| formula | system | theory | remark | ligand uptake energy (negative = exothermic) [eV] |
|---|---|---|---|---|
| bare (0001) face of alpha-phase Al2O3 | reaction Al* + CH3OH(g) → Al(OCH3)* + H* (on O) at a top Al atom (originally bonded to 3 O), A = 1.37 nm² per surface cell | ωB97M-V//r2SCAN+rVV10 | not checked against measurements | -1.75 |
| (111) CdF2 | reaction Cd* + F* + CH4(g) → Cd(CH3)* + HF(g) at a top Cd atom (originally bonded to 7 F), A = 1.50 nm² per surface cell | ωB97M-V//r2SCAN+rVV10 | not checked against measurements; a state may be metastable | 2.13 |
| ZnF2(110) with one added ZnF2 unit | reaction Zn* + F* + CH4(g) → Zn(CH3)* + HF(g) at the added Zn atom (originally bonded to 5 F), A = 1.65 nm² per surface cell | r2SCAN+rVV10 | not checked against measurements | 1.42 |
| bare amorphous HfO2 surface | reaction Hf(tfac)3* + Htfac(g) → Hf(tfac)4* + H* (on O) (tfac = trifluoroacetylacetonate) at a top Hf atom (originally bonded to 5 O), A = 1.19 nm² per surface cell | rev-vdW-DF2//r2SCAN+rVV10 | not checked against measurements; a state may be metastable; crowded by its periodic images; one patch of a glass that a learned potential made | -0.45 |
| (01-12) InF3 | reaction InH* + F* + SiH4(g) → InH2* + SiH3F(g) at a top In atom (originally bonded to 6 F), A = 1.17 nm² per surface cell | r2SCAN+rVV10 | not checked against measurements; a state may be metastable | -0.17 |
| α-AlF3(01-12) with an added AlF3 monomer | reaction Al* + NH3(g) → Al(NH3)* at the added Al atom (originally bonded to 5 F), A = 1.92 nm² per surface cell | r2SCAN+rVV10 | not checked against measurements; a state may be metastable | -1.13 |
| SnF4(001) | reaction Sn(acac)3* + F* + Hacac(g) → Sn(acac)4* + HF(g) at a top Sn atom (originally bonded to 6 F), 1.65 nm² cell | RPBE//r2SCAN+rVV10 | not checked against measurements; a state is an ion pair, not a neutral adsorbed molecule; a state may be metastable; crowded by its periodic images | 0.73 |
| fluorinated (-111)-oriented slab of monoclinic HfO2 with 18.3 × 10¹⁴ fluorine atoms per cm² | reaction Hf(OCH3)* + F* + CH3OH(g) → Hf(OCH3)2* + HF(g) at a top Hf atom (originally bonded to already come out onto the surface, 6.3 Å from its site, and has 6 F), on a reconstructed surface, cell area 1.31 nm² | ωB97M-V//r2SCAN+rVV10 | not checked against measurements; includes a rearrangement of the surface; the surface has many rebuilt forms, and lower ones may exist; the surface is metastable, as it has a lower form | 0.14 |
| non-crystalline AlOF | reaction Al* + F* + Al(CH3)3(g) → Al(CH3)* + AlF(CH3)2(g) at a top Al atom (originally bonded to 4 F and 2 O), on a reconstructed surface, cell area 1.39 nm² | ωB97M-V//r2SCAN+rVV10 | not checked against measurements; one site of one small amorphous model | -0.03 |
| β-ZrF4(100) bearing one additional ZrF4 unit | reaction Zr(hfac)3* + F* + Hhfac(g) → Zr(hfac)4* + HF(g) at the added Zr atom (originally bonded to 6 F), A = 1.54 nm² per surface cell | r2SCAN+rVV10 | not checked against measurements; a state may be metastable; crowded by its periodic images | 0.43 |
| β-ZrF4(-111) surface | reaction Zr(CH3)3* + F* + Al(CH3)3(g) → Zr(CH3)4* + AlF(CH3)2(g) at a top Zr atom (originally bonded to 6 F), A = 1.80 nm² per surface cell | RPBE//r2SCAN+rVV10 | not checked against measurements | 0.47 |
| clean bixbyite Y2O3(111) | reaction Y(hfac)2* + Hhfac(g) → Y(hfac)3* + H* (on O) at a top Y atom (originally bonded to 5 O), A = 1.94 nm² per surface cell | r2SCAN+rVV10 | not checked against measurements; a state may be metastable | -2.69 |
| (010) YF3 | reaction Y(OCH3)2* + F* + CH3OH(g) → Y(OCH3)3* + HF(g) at a top Y atom (originally bonded to 8 F), A = 1.66 nm² per surface cell | ωB97M-V//r2SCAN+rVV10 | not checked against measurements; a state may be metastable | 0.88 |
| fluorinated rutile SnO2(110), with 9.3 F per nm² | reaction Sn* + F* + SiCl4(g) → SnCl* + SiFCl3(g) at a top Sn atom (originally bonded to 5 O and 1 F), 1.29 nm² cell | ωB97M-V//r2SCAN+rVV10 | not checked against measurements; sensitive to the slab's thickness | -0.82 |
| F-terminated β-Ga2O3(010) (11.6 F/nm²) | reaction Ga* + F* + C2H6(g) → Ga(C2H5)* + HF(g) at a top Ga atom (originally bonded to 3 F and 2 O), A = 1.37 nm² per surface cell | rev-vdW-DF2//r2SCAN+rVV10 | not checked against measurements; the surface is metastable, as it has a lower form | 0.74 |
| (10-14) NiCl2 | reaction Ni(OH)* + Cl* + H2O(g) → Ni(OH)2* + HCl(g) at a top Ni atom (originally bonded to 5 Cl), A = 1.44 nm² per surface cell | r2SCAN+rVV10 | not checked against measurements | 0.39 |
| LaF3(0001) | reaction La(CH3)* + F* + Al(CH3)3(g) → La(CH3)2* + AlF(CH3)2(g) at a top La atom (originally bonded to 9 F), 1.33 nm² cell | HSE06-D3(BJ)//r2SCAN+rVV10 | not checked against measurements | 0.86 |
| clean bixbyite Sc2O3(111) | reaction Sc* + HCOOH(g) → Sc(HCOO)* + H* (on O) at a top Sc atom (originally bonded to 5 O), A = 1.67 nm² per surface cell | rev-vdW-DF2//r2SCAN+rVV10 | not checked against measurements; a state may be metastable | -2.09 |
| HfF4(100) with one added HfF4 unit | reaction Hf* + F* + SiBr4(g) → HfBr* + SiFBr3(g) at the added Hf atom (originally bonded to 6 F), A = 1.52 nm² per surface cell | RPBE//r2SCAN+rVV10 | not checked against measurements | -0.09 |
| hexacoordinate site on the (100) face of ScF3 | reaction Sc* + F* + Al(CH3)3(g) → Sc(CH3)* + AlF(CH3)2(g) at a top Sc atom (originally bonded to 6 F), A = 1.62 nm² per surface cell | RPBE//r2SCAN+rVV10 | not checked against measurements | 0.56 |
| (100) surface of δ-ZnCl2 | reaction Zn(CH3)* + Cl* + CH4(g) → Zn(CH3)2* + HCl(g) at a top Zn atom (originally bonded to 4 Cl), A = 1.82 nm² per surface cell | RPBE//r2SCAN+rVV10 | not checked against measurements; a state may be metastable | 2.18 |
| clean (110) facet of rutile-structured TiO2 | reaction Ti(CF3COO)* + CF3COOH(g) → Ti(CF3COO)2* + H* (on O) at a top Ti atom (originally bonded to 5 O), A = 1.15 nm² per surface cell | r2SCAN+rVV10 | not checked against measurements; a state may be metastable; sensitive to the slab's thickness | -1.07 |
| bare NiO(100) surface | reaction Ni* + CH3COOH(g) → Ni(CH3COO)* + H* (on O) at a top Ni atom (originally bonded to 5 O), A = 1.38 nm² per surface cell | rev-vdW-DF2//r2SCAN+rVV10 | not checked against measurements | -1.25 |
| GaF3(01-12) (5-fold-coordinated site) | reaction Ga(CH3)2* + F* + CH4(g) → Ga(CH3)3* + HF(g) at a top Ga atom (originally bonded to 5 F), A = 2.01 nm² per surface cell | HSE06-D3(BJ)//r2SCAN+rVV10 | not checked against measurements; a state may be metastable | 1.93 |
| fluorinated ZnO(10-10) in the wurtzite structure, 11.9×10¹⁴ F/cm² | reaction Zn(PMe3)* + PMe3(g) → Zn(PMe3)2* at a top Zn atom (originally bonded to 4 F and 1 O), A = 1.34 nm² per surface cell | rev-vdW-DF2//r2SCAN+rVV10 | not checked against measurements; a state may be metastable; the surface is metastable, as it has a lower form | -1.59 |
| MgCl2(10-14) | reaction Mg* + NH3(g) → Mg(NH3)* at a top Mg atom (originally bonded to 5 Cl), 1.56 nm² cell | rev-vdW-DF2//r2SCAN+rVV10 | not checked against measurements | -1.05 |
| MgF2(110) | reaction Mg* + F* + HI(g) → MgI* + HF(g) at a top Mg atom (originally bonded to 5 F), 1.58 nm² cell | RPBE//r2SCAN+rVV10 | not checked against measurements | 0.83 |
| Rh(111) carrying one adatom | reaction Rh* + Hacac(g) → Rh(acac)* + 0.5 H2(g) at the added Rh atom (originally bonded to 3 Rh), A = 1.55 nm² per surface cell | rev-vdW-DF2//r2SCAN+rVV10 | not checked against measurements; its electronic state is in doubt; r2SCAN+rVV10's magnetism here may be an artefact | -1.40 |